{"compound": "amorphous oxide with a metal composition of In:Ga:Zn = 2:1:1", "system": "Zn atom (neighbours O at 1.93, 1.96, 2.02 and 2.19 Å; nearest metal In at 2.96 Å; 2.16 Å from the defect) at an O vacancy (charge +1; the missing O was bonded to 3 In and 1 Zn; nearest metals In at 2.1 Å, Zn at 2.2 Å, In at 2.2 Å, In at 2.6 Å and Ga at 3.3 Å)", "method": "r²SCAN", "remark": "a learned potential made the glass; it may ionize in a larger cell; this form is never the stable one in HSE06", "net s spin on the atom (in its PAW sphere) [electrons]": 0.009, "net p spin on the atom (in its PAW sphere) [electrons]": 0.004, "net d spin on the atom (in its PAW sphere) [electrons]": 0.004}
{"compound": "amorphous form of Ga2O3", "system": "H atom (nearest O at 0.979 and 2.42 Å; its O has Ga at 2.11 Å (which has 5 O), Ga at 2.13 Å (5 O), Ga at 2.24 Å (6 O)) at interstitial H (charge 0; as a hydroxyl; nearest metals Ga at 2.2 Å, Ga at 2.6 Å, Ga at 2.7 Å, Ga at 2.7 Å and Ga at 2.7 Å)", "method": "r²SCAN", "remark": "a learned potential made the glass; this form is never the stable one in HSE06", "net s spin on the atom (in its PAW sphere) [electrons]": -0.004}
{"compound": "low-density amorphous InGaZnO4 (4.75 g/cm³)", "system": "Ga atom (neighbours O at 1.82, 1.83, 1.86 and 1.92 Å; nearest metal In at 2.97 Å; 4.2 Å from the defect) at an O vacancy (charge +1; the missing O was bonded to 1 In, 1 Ga and 1 Zn; nearest metals In at 1.7 Å, Zn at 1.9 Å, Ga at 2.7 Å, Zn at 2.9 Å and Zn at 3.6 Å)", "method": "HSE06 on r²SCAN geometries", "remark": "a learned potential made the glass; this form is never the stable one in HSE06", "net s spin on the atom (in its PAW sphere) [electrons]": 0.004, "net p spin on the atom (in its PAW sphere) [electrons]": 0.005, "net d spin on the atom (in its PAW sphere) [electrons]": 0.001}
{"compound": "amorphous indium gallium oxide with an atomic In:Ga ratio of 1:2", "system": "In atom (neighbours O at 2.07, 2.11, 2.12 and 2.35 Å; nearest metal Ga at 3.20 Å; 2.1 Å from the defect) at an O vacancy (charge +1; the missing O was bonded to 2 In and 1 Ga; nearest metals Ga at 1.9 Å, In at 2.1 Å, In at 2.7 Å, Ga at 3.5 Å and Ga at 3.5 Å)", "method": "LAK on r²SCAN geometries", "remark": "a learned potential made the glass; this form is never the stable one in HSE06", "net s spin on the atom (in its PAW sphere) [electrons]": 0.051, "net p spin on the atom (in its PAW sphere) [electrons]": 0.059, "net d spin on the atom (in its PAW sphere) [electrons]": 0.006}
{"compound": "amorphous indium gallium oxide with an atomic In:Ga ratio of 3:1", "system": "O atom (neighbours In at 2.01 Å (which has 4 O), In at 2.13 Å (6 O), In at 2.23 Å (6 O); 2.6 Å from the defect) at an O vacancy (charge +1; the missing O was bonded to 4 In; nearest metals In at 2.2 Å, In at 2.3 Å, In at 2.3 Å, In at 2.4 Å and In at 3.6 Å)", "method": "LAK on r²SCAN geometries", "remark": "a learned potential made the glass; it may ionize in a larger cell; this form is never the stable one in HSE06", "net s spin on the atom (in its PAW sphere) [electrons]": 0.005, "net p spin on the atom (in its PAW sphere) [electrons]": 0.041}
{"compound": "amorphous oxide with a metal composition of In:Ga:Zn = 1:3:2", "system": "Zn atom (neighbours O at 1.97, 1.97 and 2.07 Å; nearest metal Ga at 2.79 Å; 1.37 Å from the defect) at an O vacancy (charge +1; the missing O was bonded to 1 Ga and 3 Zn; nearest metals Zn at 1.4 Å, Ga at 1.6 Å, Ga at 3.2 Å, Zn at 3.2 Å and Ga at 3.6 Å)", "method": "r²SCAN", "remark": "a learned potential made the glass; this form is never the stable one in HSE06", "net s spin on the atom (in its PAW sphere) [electrons]": 0.075, "net p spin on the atom (in its PAW sphere) [electrons]": 0.065, "net d spin on the atom (in its PAW sphere) [electrons]": 0.005}
{"compound": "amorphous oxide with a metal composition of In:Ga:Zn = 1:2:1", "system": "In atom (neighbours O at 2.13, 2.19, 2.28, 2.43 and 2.61 Å; nearest metal Ga at 2.98 Å; 2.55 Å from the defect) with the most spin in its sphere at an O vacancy holding one H (charge 0; as H on metal; the missing O was bonded to 3 In and 1 Ga; nearest metals Ga at 2.2 Å, In at 2.4 Å, In at 2.5 Å, In at 2.6 Å and Zn at 3.1 Å)", "method": "LAK on r²SCAN geometries", "remark": "a learned potential made the glass; it may ionize in a larger cell; this form is never the stable one in HSE06", "net s spin on the atom (in its PAW sphere) [electrons]": 0.231, "net p spin on the atom (in its PAW sphere) [electrons]": 0.056, "net d spin on the atom (in its PAW sphere) [electrons]": -0.007}
{"compound": "amorphous In-Ga-Zn oxide (In:Ga:Zn = 1:4:1)", "system": "In atom (neighbours O at 2.04, 2.11, 2.15, 2.18 and 2.22 Å; nearest metal Ga at 2.94 Å; 4.61 Å from the defect) at an O vacancy (charge +1; the missing O was bonded to 1 In and 2 Ga; nearest metals Ga at 1.7 Å, In at 2.2 Å, Ga at 2.7 Å, In at 3.4 Å and Ga at 3.4 Å)", "method": "HSE06 on r²SCAN geometries", "remark": "a learned potential made the glass; this form is never the stable one in HSE06", "net s spin on the atom (in its PAW sphere) [electrons]": 0.008, "net p spin on the atom (in its PAW sphere) [electrons]": 0.005, "net d spin on the atom (in its PAW sphere) [electrons]": 0.002}
{"compound": "amorphous oxide with a metal composition of In:Ga:Zn = 3:1:1", "system": "In atom (neighbours O at 2.03, 2.04, 2.09 and 2.15 Å; nearest metal In at 3.22 Å; 2.35 Å from the defect) at an O vacancy (charge +1; the missing O was bonded to 2 In and 2 Zn; nearest metals Zn at 1.7 Å, In at 2.1 Å, Zn at 2.3 Å, In at 2.4 Å and In at 3.8 Å)", "method": "HSE06 on r²SCAN geometries", "remark": "a learned potential made the glass; it may ionize in a larger cell; this form is never the stable one in HSE06", "net s spin on the atom (in its PAW sphere) [electrons]": 0.003, "net p spin on the atom (in its PAW sphere) [electrons]": 0.000, "net d spin on the atom (in its PAW sphere) [electrons]": 0.000}
{"compound": "amorphous Ga-Zn oxide (Ga:Zn = 1:1)", "system": "Ga atom (neighbours O at 1.84, 1.84 and 1.88 Å; nearest metal Zn at 2.80 Å; 4.36 Å from the defect) with the most spin in its sphere at an O vacancy holding one H (charge 0; as H on metal; the missing O was bonded to 1 Ga and 3 Zn; nearest metals Zn at 1.7 Å, Zn at 2.0 Å, Ga at 2.2 Å, Zn at 2.3 Å and Ga at 3.3 Å)", "method": "HSE06 on r²SCAN geometries", "remark": "a learned potential made the glass; this form is never the stable one in HSE06", "net s spin on the atom (in its PAW sphere) [electrons]": 0.111, "net p spin on the atom (in its PAW sphere) [electrons]": 0.123, "net d spin on the atom (in its PAW sphere) [electrons]": 0.007}
{"compound": "amorphous indium zinc oxide with an atomic In:Zn ratio of 1:3", "system": "O atom (neighbours Zn at 1.93 Å (which has 4 O), Zn at 2.02 Å (4 O), Zn at 2.04 Å (4 O), Zn at 2.20 Å (4 O); H at 2.30 Å; 2.3 Å from the defect) with the most spin in its sphere at an O vacancy holding two H (charge +1; as two H on metals; the missing O was bonded to 4 Zn; nearest metals Zn at 1.7 Å, Zn at 2.0 Å, Zn at 2.5 Å, Zn at 3.2 Å and Zn at 3.5 Å)", "method": "r²SCAN", "remark": "a learned potential made the glass; the structure isn't a minimum in HSE06; this form is never the stable one in HSE06", "net s spin on the atom (in its PAW sphere) [electrons]": 0.005, "net p spin on the atom (in its PAW sphere) [electrons]": 0.182}
{"compound": "amorphous indium gallium oxide with an atomic In:Ga ratio of 1:1", "system": "Ga atom (neighbours O at 1.79, 1.85 and 1.86 Å; nearest metal In at 2.93 Å; 1.66 Å from the defect) with the most spin in its sphere at an O vacancy (charge +1; the missing O was bonded to 2 In and 1 Ga; nearest metals Ga at 1.7 Å, In at 1.9 Å, In at 2.7 Å, Ga at 3.1 Å and Ga at 3.3 Å)", "method": "LAK on r²SCAN geometries", "remark": "a learned potential made the glass; this form is never the stable one in HSE06", "net s spin on the atom (in its PAW sphere) [electrons]": 0.064, "net p spin on the atom (in its PAW sphere) [electrons]": 0.089, "net d spin on the atom (in its PAW sphere) [electrons]": 0.011}
{"compound": "amorphous gallium zinc oxide with an atomic Ga:Zn ratio of 1:5", "system": "O atom (neighbours Ga at 1.84 Å (which has 3 O), Zn at 2.00 Å (4 O), Zn at 2.04 Å (4 O), Zn at 2.22 Å (4 O); 2.8 Å from the defect) at an O vacancy (charge +1; the missing O was bonded to 1 Ga and 2 Zn; nearest metals Ga at 1.8 Å, Zn at 1.9 Å, Zn at 2.0 Å, Zn at 3.2 Å and Ga at 3.2 Å)", "method": "HSE06 on r²SCAN geometries", "remark": "a learned potential made the glass; this form is never the stable one in HSE06", "net s spin on the atom (in its PAW sphere) [electrons]": 0.007, "net p spin on the atom (in its PAW sphere) [electrons]": 0.063}
{"compound": "amorphous oxide with a metal composition of In:Ga:Zn = 2:3:1", "system": "O atom (neighbours Ga at 1.82 Å (which has 3 O), In at 2.10 Å (6 O), In at 2.28 Å (5 O); 3.13 Å from the defect) at an O vacancy (charge +1; the missing O was bonded to 2 In and 1 Ga; nearest metals Ga at 1.6 Å, In at 2.5 Å, In at 2.6 Å, Zn at 2.9 Å and Ga at 2.9 Å)", "method": "r²SCAN", "remark": "a learned potential made the glass; this form is never the stable one in HSE06", "net s spin on the atom (in its PAW sphere) [electrons]": 0.007, "net p spin on the atom (in its PAW sphere) [electrons]": 0.066}
{"compound": "amorphous In-Ga-Zn oxide (In:Ga:Zn = 3:1:2)", "system": "Ga atom (neighbours O at 1.78, 1.86 and 1.88 Å; nearest metal Zn at 2.68 Å; 1.92 Å from the defect) with the most spin in its sphere at an O vacancy (charge +1; the missing O was bonded to 1 In, 1 Ga and 2 Zn; nearest metals Ga at 1.9 Å, Zn at 2.0 Å, Zn at 2.4 Å, In at 2.6 Å and In at 3.4 Å)", "method": "r²SCAN", "remark": "a learned potential made the glass; this form is never the stable one in HSE06", "net s spin on the atom (in its PAW sphere) [electrons]": 0.046, "net p spin on the atom (in its PAW sphere) [electrons]": 0.071, "net d spin on the atom (in its PAW sphere) [electrons]": 0.020}
{"compound": "amorphous oxide with a metal composition of In:Ga:Zn = 5:1:6", "system": "H atom (neighbours Zn at 1.78 Å (which has 4 O), Zn at 1.80 Å (4 O), In at 2.09 Å (4 O); nearest O at 2.27 and 2.37 Å) with the most spin in its sphere at interstitial H (charge 0; as H on metal; nearest metals Zn at 1.8 Å, Zn at 1.8 Å, In at 2.1 Å, Zn at 2.9 Å and In at 3.5 Å)", "method": "LAK on r²SCAN geometries", "remark": "a learned potential made the glass; the structure isn't a minimum in HSE06; this form is never the stable one in HSE06", "net s spin on the atom (in its PAW sphere) [electrons]": 0.132}
{"compound": "amorphous oxide with a metal composition of In:Ga:Zn = 1:3:6", "system": "O atom (neighbours Ga at 1.86 Å (which has 3 O), Ga at 1.87 Å (4 O), Zn at 1.95 Å (5 O); 3.17 Å from the defect) at an O vacancy (charge +1; the missing O was bonded to 1 In, 1 Ga and 1 Zn; nearest metals Ga at 2.1 Å, In at 2.1 Å, Zn at 2.5 Å, Zn at 3.2 Å and Ga at 3.4 Å)", "method": "LAK on r²SCAN geometries", "remark": "a learned potential made the glass; this form is never the stable one in HSE06", "net s spin on the atom (in its PAW sphere) [electrons]": 0.006, "net p spin on the atom (in its PAW sphere) [electrons]": 0.035}
{"compound": "amorphous Ga-Zn oxide (Ga:Zn = 1:2)", "system": "Ga atom (neighbours O at 1.80, 1.87, 1.88 and 1.88 Å; nearest metal Zn at 2.99 Å; 4.92 Å from the defect) at an O vacancy (charge +1; the missing O was bonded to 3 Ga; nearest metals Ga at 1.6 Å, Ga at 1.9 Å, Ga at 2.4 Å, Zn at 3.5 Å and Zn at 3.7 Å)", "method": "LAK on r²SCAN geometries", "remark": "a learned potential made the glass; this form is never the stable one in HSE06", "net s spin on the atom (in its PAW sphere) [electrons]": 0.002, "net p spin on the atom (in its PAW sphere) [electrons]": 0.003, "net d spin on the atom (in its PAW sphere) [electrons]": 0.001}
{"compound": "amorphous indium gallium oxide with an atomic In:Ga ratio of 1:5", "system": "O atom (neighbours Ga at 1.85 Å (which has 4 O), Ga at 1.87 Å (3 O), In at 2.14 Å (6 O); 2.6 Å from the defect) at an O vacancy (charge +1; the missing O was bonded to 3 Ga; nearest metals Ga at 1.5 Å, Ga at 2.4 Å, Ga at 2.7 Å, Ga at 2.8 Å and Ga at 3.1 Å)", "method": "HSE06 on r²SCAN geometries", "remark": "a learned potential made the glass; it may ionize in a larger cell; this form is never the stable one in HSE06", "net s spin on the atom (in its PAW sphere) [electrons]": 0.014, "net p spin on the atom (in its PAW sphere) [electrons]": 0.045}
{"compound": "amorphous oxide with a metal composition of In:Ga:Zn = 2:1:2", "system": "O atom (neighbours Ga at 1.89 Å (which has 4 O), Zn at 1.97 Å (3 O), In at 2.24 Å (6 O), In at 2.50 Å (6 O); 3.17 Å from the defect) at an O vacancy (charge +1; the missing O was bonded to 2 In, 1 Ga and 1 Zn; nearest metals Zn at 1.9 Å, In at 2.2 Å, Ga at 2.4 Å, In at 2.6 Å and Zn at 3.1 Å)", "method": "r²SCAN", "remark": "a learned potential made the glass; it may ionize in a larger cell; this form is never the stable one in HSE06", "net s spin on the atom (in its PAW sphere) [electrons]": 0.007, "net p spin on the atom (in its PAW sphere) [electrons]": 0.026}
{"compound": "amorphous oxide with a metal composition of In:Ga:Zn = 1:1:4", "system": "Zn atom (neighbours O at 1.94, 1.95 and 1.95 Å; nearest metal Zn at 2.74 Å; 2.08 Å from the defect) at an O vacancy (charge +1; the missing O was bonded to 4 Zn; nearest metals Zn at 2.0 Å, Zn at 2.1 Å, Zn at 2.2 Å, Zn at 3.2 Å and Zn at 3.3 Å)", "method": "HSE06 on r²SCAN geometries", "remark": "a learned potential made the glass; this form is never the stable one in HSE06", "net s spin on the atom (in its PAW sphere) [electrons]": 0.041, "net p spin on the atom (in its PAW sphere) [electrons]": 0.047, "net d spin on the atom (in its PAW sphere) [electrons]": 0.008}